Simulation summary

When an O atom (bonded to 2 In, 1 Ga and 1 Zn; to 2 In and 1 Ga without the defect; 3.69 Å from the defect) at an O vacancy holding one H (charge +1; as H on metal; the missing O was bonded to 2 Ga and 1 Zn; nearest metals Ga at 1.7 Å, Zn at 2.2 Å, Ga at 2.9 Å, Ga at 3.0 Å and Zn at 3.3 Å) in amorphous In-Ga-Zn oxide (In:Ga:Zn = 1:2:1) is calculated with LAK on r2SCAN geometries (remark: such values missed their lab check; a learned potential made the glass; includes a lasting rearrangement of the glass), the ¹⁷O quadrupolar coupling constant C_Q is 2.52 MHz.

When an O atom (bonded to 2 Ga and 1 Zn at 1.81 to 1.93 Å) in amorphous Ga-Zn-O with Ga:Zn = 1:1 (defect-free, quenched sample 8) is calculated with HSE06 on r2SCAN geometries (remark: such values missed their lab check; a learned potential made the glass), the ¹⁷O quadrupolar coupling constant C_Q is 6.02 MHz.

We ran LAK on r2SCAN geometries on an O atom (bonded to 3 In and 1 Zn; to 2 In and 2 Zn without the defect; 3.26 Å from the defect) at an O vacancy holding two H (charge +2; as one H on metal and a hydroxyl; the missing O was bonded to 3 In and 1 Zn; nearest metals Zn at 1.7 Å, In at 2.0 Å, In at 2.6 Å, In at 3.0 Å and In at 3.6 Å) in amorphous In-Zn-O with In:Zn = 1:3 (remark: such values missed their lab check; a learned potential made the glass; the sign means little, as η is near 1) and found that its ¹⁷O quadrupolar coupling constant C_Q is 3.02 MHz.

When an O atom (bonded to 1 In and 2 Zn; 3.58 Å from the defect) at an O vacancy holding one H (charge +1; as H on metal; the missing O was bonded to 2 In and 1 Zn; nearest metals In at 2.1 Å, Zn at 2.5 Å, Zn at 2.6 Å, In at 2.7 Å and Zn at 3.2 Å) in amorphous indium gallium zinc oxide with an atomic ratio of In:Ga:Zn = 2:1:2 is calculated with HSE06 on r2SCAN geometries (remark: such values missed their lab check; a learned potential made the glass), the ¹⁷O quadrupolar coupling constant C_Q is -4.59 MHz.

When an O atom (of a hydroxyl; neighbours Zn at 2.02 Å (which has 4 O), Zn at 2.06 Å (5 O), Zn at 2.06 Å (4 O); H at 0.975 Å; 0.97 Å from the defect) at interstitial H (charge +1; as a hydroxyl; nearest metals Zn at 2.4 Å, Zn at 2.4 Å, Zn at 2.5 Å, Zn at 2.6 Å and Zn at 2.8 Å) in amorphous Ga-Zn-O with Ga:Zn = 1:5 is calculated with HSE06 on r2SCAN geometries (remark: such values missed their lab check; a learned potential made the glass; includes a lasting rearrangement of the glass), the ¹⁷O quadrupolar coupling constant C_Q is -6.03 MHz and the electric-field-gradient (EFG) asymmetry η is 0.18.

When an O atom (bonded to 3 Ga; 3.94 Å from the defect) at an O vacancy (charge +2; the missing O was bonded to 3 Ga; nearest metals Ga at 2.0 Å, Ga at 2.1 Å, Ga at 2.2 Å, In at 3.2 Å and Ga at 3.7 Å) in amorphous In-Ga oxide (In:Ga = 1:2) is calculated with LAK on r2SCAN geometries (remark: such values missed their lab check; a learned potential made the glass; includes a lasting rearrangement of the glass), the ¹⁷O quadrupolar coupling constant C_Q is 4.83 MHz.

We ran r²SCAN on an O atom (bonded to 2 Ga; to 3 Ga without the defect; 1.80 Å from the defect) at interstitial H (charge +1; as a hydroxyl; nearest metals Ga at 2.4 Å, Ga at 2.4 Å, Ga at 2.4 Å, Ga at 2.5 Å and Ga at 2.9 Å) in amorphous Ga-Zn-O with Ga:Zn = 5:1 (remark: such values missed their lab check; a learned potential made the glass; the sign means little, as η is near 1) and found that its ¹⁷O quadrupolar coupling constant C_Q is -3.84 MHz and its electric-field-gradient (EFG) asymmetry η is 0.98.

When an O atom (bonded to 2 In and 1 Ga; 2.84 Å from the defect) at interstitial H (charge -1; as a hydroxyl; nearest metals In at 2.5 Å, In at 2.7 Å, In at 2.7 Å, In at 2.7 Å and In at 2.8 Å) in amorphous In-Ga-O with In:Ga = 2:1 is calculated with r²SCAN (remark: such values missed their lab check; a learned potential made the glass; metals trap two of the electrons, and in HSE06 such forms are almost never as stable as charge +1; includes a lasting rearrangement of the glass), the ¹⁷O quadrupolar coupling constant C_Q is 4.94 MHz and the electric-field-gradient (EFG) asymmetry η is 0.50.

When an O atom (bonded to 1 In, 1 Ga and 1 Zn at 1.82 to 2.08 Å) in amorphous indium gallium zinc oxide with an atomic ratio of In:Ga:Zn = 1:3:2 (defect-free, quenched sample 8) is calculated with r²SCAN (remark: such values missed their lab check; a learned potential made the glass), the ¹⁷O quadrupolar coupling constant C_Q is 4.36 MHz and the electric-field-gradient (EFG) asymmetry η is 0.29.

When an O atom (bonded to 1 In and 2 Ga; 3.49 Å from the defect) at interstitial H (charge -1; as H on metal; nearest metals Ga at 1.6 Å, In at 1.9 Å, Ga at 2.9 Å, In at 3.3 Å and Ga at 3.4 Å) in amorphous indium gallium zinc oxide with an atomic ratio of In:Ga:Zn = 2:3:1 is calculated with LAK on r2SCAN geometries (remark: such values missed their lab check; a learned potential made the glass; usually not the lowest form at this charge; includes a lasting rearrangement of the glass), the ¹⁷O quadrupolar coupling constant C_Q is 2.66 MHz.

We ran HSE06 on r2SCAN geometries on an O atom (bonded to 1 In, 1 Ga and 2 Zn; 2.64 Å from the defect) at an O vacancy holding one H (charge -1; as H on metal; the missing O was bonded to 2 In, 1 Ga and 1 Zn; nearest metals In at 1.7 Å, Ga at 2.0 Å, In at 2.4 Å, Zn at 2.7 Å and Zn at 3.4 Å) in low-density amorphous InGaZnO4 (4.75 g/cm³) (remark: such values missed their lab check; a learned potential made the glass; it may ionize in a larger cell; metals trap two of the electrons, and in HSE06 such forms are almost never as stable as charge +1) and found that its ¹⁷O quadrupolar coupling constant C_Q is -2.89 MHz.

When an O atom (bonded to 3 In and 1 Zn; 2.55 Å from the defect) at an O vacancy holding two H (charge 0; as two H on metals; the missing O was bonded to 2 In and 1 Ga; nearest metals Ga at 2.0 Å, In at 2.0 Å, In at 2.2 Å, Ga at 3.2 Å and Ga at 3.4 Å) in amorphous indium gallium zinc oxide with an atomic ratio of In:Ga:Zn = 3:2:1 is calculated with LAK on r2SCAN geometries (remark: such values missed their lab check; a learned potential made the glass; the sign means little, as η is near 1), the ¹⁷O quadrupolar coupling constant C_Q is -1.31 MHz.

When an O atom (bonded to 2 Ga and 1 Zn; 2.91 Å from the defect) at an O vacancy (charge 0; the missing O was bonded to 2 Ga and 1 Zn; nearest metals Ga at 1.5 Å, Ga at 1.6 Å, Zn at 3.3 Å, Ga at 3.3 Å and Ga at 3.5 Å) in amorphous Ga-Zn-O with Ga:Zn = 2:1 is calculated with LAK on r2SCAN geometries (remark: such values missed their lab check; a learned potential made the glass), the ¹⁷O quadrupolar coupling constant C_Q is 2.91 MHz.

We ran LAK on r2SCAN geometries on an O atom (bonded to 1 Ga and 3 Zn; 3.45 Å from the defect) at interstitial H (charge +1; as a hydroxyl; nearest metals Zn at 2.2 Å, Ga at 2.5 Å, Zn at 2.5 Å, Zn at 2.9 Å and Ga at 3.0 Å) in amorphous Ga-Zn-O with Ga:Zn = 1:2 (remark: such values missed their lab check; a learned potential made the glass) and found that its ¹⁷O quadrupolar coupling constant C_Q is -2.55 MHz.

When an O atom (bonded to 1 In and 4 Zn at 2.02 to 2.28 Å) in amorphous In-Zn-O with In:Zn = 1:5 (defect-free, quenched sample 5) is calculated with HSE06 on r2SCAN geometries (remark: such values missed their lab check; a learned potential made the glass; the sign means little, as η is near 1), the ¹⁷O quadrupolar coupling constant C_Q is -1.56 MHz.

We ran LAK on r2SCAN geometries on an O atom (of a hydroxyl; neighbours Zn at 2.05 Å (which has 4 O), In at 2.13 Å (6 O), In at 2.26 Å (5 O); H at 0.983 Å; 0.98 Å from the defect) at interstitial H (charge -1; as a hydroxyl; nearest metals In at 2.4 Å, In at 2.5 Å, Zn at 2.6 Å, In at 2.7 Å and In at 2.8 Å) in amorphous In-Zn-O with In:Zn = 2:1 (remark: such values missed their lab check; a learned potential made the glass; it may ionize in a larger cell; metals trap two of the electrons, and in HSE06 such forms are almost never as stable as charge +1; includes a lasting rearrangement of the glass) and found that its ¹⁷O quadrupolar coupling constant C_Q is -5.09 MHz and its electric-field-gradient (EFG) asymmetry η is 0.14.